Simulation summary

ScZnGa [P63/mmc] by r²SCAN → PDOS(EF) of scandium 3d orbitals per eV per atom of Sc 1.26, PDOS(EF) of zinc 3d orbitals per eV per atom of Zn 0.026, PDOS(EF) of gallium 4s orbitals per eV per atom of Ga 0.010, PDOS(EF) of gallium 4p orbitals per eV per atom of Ga 0.36
SrIrCu2 [R3m] by r²SCAN → PDOS(EF) of strontium 4d orbitals per eV per atom of Sr 0.13, PDOS(EF) of iridium 5d orbitals per eV per atom of Ir 0.75, PDOS(EF) of copper 3d orbitals per eV per atom of Cu 0.21
La6CuTe5 [C2/m] by r2SCAN+rVV10 → PDOS(EF) of lanthanum 5d orbitals per eV per atom of La 0.80, PDOS(EF) of lanthanum 4f orbitals per eV per atom of La 0.12, PDOS(EF) of copper 3d orbitals per eV per atom of Cu 0.078, PDOS(EF) of tellurium 5s orbitals per eV per atom of Te 0.005, PDOS(EF) of tellurium 5p orbitals per eV per atom of Te 0.086
CrRh6Ga5 [Cmmm] by r²SCAN → PDOS(EF) of chromium 3d orbitals per eV per atom of Cr 1.41, PDOS(EF) of rhodium 4d orbitals per eV per atom of Rh 0.44, PDOS(EF) of gallium 4s orbitals per eV per atom of Ga 0.013, PDOS(EF) of gallium 4p orbitals per eV per atom of Ga 0.096
Rh2AuAl8 [C2/m] by r²SCAN → PDOS(EF) of rhodium 4d orbitals per eV per atom of Rh 0.13, PDOS(EF) of gold 5d orbitals per eV per atom of Au 0.066, PDOS(EF) of aluminum 3p orbitals per eV per atom of Al 0.15
YbThGe2O7 [C2] by r²SCAN → PDOS(EF) of oxygen 2p orbitals per eV per atom of O 0.003
Sc4TiCu5 [P4/mmm] by r²SCAN → PDOS(EF) of scandium 3d orbitals per eV per atom of Sc 0.73, PDOS(EF) of titanium 3d orbitals per eV per atom of Ti 1.12, PDOS(EF) of copper 3d orbitals per eV per atom of Cu 0.10
Cr2MnCo [F-43m] by r²SCAN → PDOS(EF) of chromium 3d orbitals per eV per atom of Cr 0.81, PDOS(EF) of manganese 3d orbitals per eV per atom of Mn 0.39, PDOS(EF) of cobalt 3d orbitals per eV per atom of Co 0.75
Cu2AlGeTe4 [I-42m] by r2SCAN+rVV10 → PDOS(EF) of copper 3d orbitals per eV per atom of Cu 0.14, PDOS(EF) of aluminum 3p orbitals per eV per atom of Al 0.11, PDOS(EF) of germanium 4s orbitals per eV per atom of Ge 0.42, PDOS(EF) of germanium 4p orbitals per eV per atom of Ge 0.092, PDOS(EF) of tellurium 5s orbitals per eV per atom of Te 0.018, PDOS(EF) of tellurium 5p orbitals per eV per atom of Te 0.39
Y2IrCu2 [C2/m] by r²SCAN → PDOS(EF) of yttrium 4d orbitals per eV per atom of Y 0.64, PDOS(EF) of iridium 5d orbitals per eV per atom of Ir 0.33, PDOS(EF) of copper 3d orbitals per eV per atom of Cu 0.084
La3Sc4Ga4 [Immm] by r²SCAN → PDOS(EF) of lanthanum 5d orbitals per eV per atom of La 0.62, PDOS(EF) of lanthanum 4f orbitals per eV per atom of La 0.068, PDOS(EF) of scandium 3d orbitals per eV per atom of Sc 0.93, PDOS(EF) of gallium 4s orbitals per eV per atom of Ga 0.014, PDOS(EF) of gallium 4p orbitals per eV per atom of Ga 0.17
CrTi3S6 [R-3] by r²SCAN → PDOS(EF) of chromium 3d orbitals per eV per atom of Cr 0.51, PDOS(EF) of titanium 3d orbitals per eV per atom of Ti 0.98, PDOS(EF) of sulfur 3p orbitals per eV per atom of S 0.095
La5AuGa4Al15 [I4mm] by r²SCAN → PDOS(EF) of lanthanum 5d orbitals per eV per atom of La 0.92, PDOS(EF) of lanthanum 4f orbitals per eV per atom of La 0.18, PDOS(EF) of gold 5d orbitals per eV per atom of Au 0.058, PDOS(EF) of gallium 4s orbitals per eV per atom of Ga 0.20, PDOS(EF) of gallium 4p orbitals per eV per atom of Ga 0.30, PDOS(EF) of aluminum 3p orbitals per eV per atom of Al 0.24
Ca6PtAg3 [P21/m] by r²SCAN → PDOS(EF) of calcium 3d orbitals per eV per atom of Ca 0.47, PDOS(EF) of platinum 5d orbitals per eV per atom of Pt 0.099, PDOS(EF) of silver 4d orbitals per eV per atom of Ag 0.024
NaEu3(SO4)4 [Pm] by r²SCAN → PDOS(EF) of europium 5d orbitals per eV per atom of Eu 0.013, PDOS(EF) of europium 4f orbitals per eV per atom of Eu 4.97, PDOS(EF) of sulfur 3p orbitals per eV per atom of S 0.003, PDOS(EF) of oxygen 2p orbitals per eV per atom of O 0.010
Nb4Fe2C [Fd-3m] by r²SCAN → PDOS(EF) of niobium 4d orbitals per eV per atom of Nb 0.62, PDOS(EF) of iron 3d orbitals per eV per atom of Fe 0.69, PDOS(EF) of carbon 2p orbitals per eV per atom of C 0.070
Y3CoNi3 [C2/m] by r²SCAN → PDOS(EF) of yttrium 4d orbitals per eV per atom of Y 0.58, PDOS(EF) of cobalt 3d orbitals per eV per atom of Co 0.79, PDOS(EF) of nickel 3d orbitals per eV per atom of Ni 0.37
LaAgAu2 [Fm-3m] by r²SCAN → PDOS(EF) of lanthanum 5d orbitals per eV per atom of La 0.74, PDOS(EF) of lanthanum 4f orbitals per eV per atom of La 0.079, PDOS(EF) of silver 4d orbitals per eV per atom of Ag 0.027, PDOS(EF) of gold 5d orbitals per eV per atom of Au 0.033
Sr4In5Ge2 [P2/m] by r²SCAN → PDOS(EF) of strontium 4d orbitals per eV per atom of Sr 0.46, PDOS(EF) of indium 5s orbitals per eV per atom of In 0.072, PDOS(EF) of indium 5p orbitals per eV per atom of In 0.42, PDOS(EF) of germanium 4s orbitals per eV per atom of Ge 0.039, PDOS(EF) of germanium 4p orbitals per eV per atom of Ge 0.21
Pt5GeSi [P4/mmm] by r²SCAN → PDOS(EF) of platinum 5d orbitals per eV per atom of Pt 0.13, PDOS(EF) of germanium 4s orbitals per eV per atom of Ge 0.019, PDOS(EF) of germanium 4p orbitals per eV per atom of Ge 0.10, PDOS(EF) of silicon 3p orbitals per eV per atom of Si 0.019
SrY2S3 [Immm] by r²SCAN → PDOS(EF) of strontium 4d orbitals per eV per atom of Sr 0.29, PDOS(EF) of yttrium 4d orbitals per eV per atom of Y 0.74, PDOS(EF) of sulfur 3p orbitals per eV per atom of S 0.061
SrLa2Ni2 [P4/mbm] by r²SCAN → PDOS(EF) of strontium 4d orbitals per eV per atom of Sr 0.80, PDOS(EF) of lanthanum 5d orbitals per eV per atom of La 1.22, PDOS(EF) of lanthanum 4f orbitals per eV per atom of La 0.091, PDOS(EF) of nickel 3d orbitals per eV per atom of Ni 0.32
V4C3 [R-3m] by r²SCAN → PDOS(EF) of vanadium 3d orbitals per eV per atom of V 0.67, PDOS(EF) of carbon 2p orbitals per eV per atom of C 0.065
LaY2As3 [Immm] by r2SCAN+rVV10 → PDOS(EF) of lanthanum 5d orbitals per eV per atom of La 0.070, PDOS(EF) of lanthanum 4f orbitals per eV per atom of La 0.019, PDOS(EF) of yttrium 4d orbitals per eV per atom of Y 0.059, PDOS(EF) of arsenic 4s orbitals per eV per atom of As 0.00, PDOS(EF) of arsenic 4p orbitals per eV per atom of As 0.064